DFT results

[r2SCAN+rVV10] Sc2TiSnO6 (scandium titanium tin oxide) in P63/mcm: density = 3.98 g/cm³, energy above competing phases = 241 meV/atom, cohesive energy = 6.41 eV/atom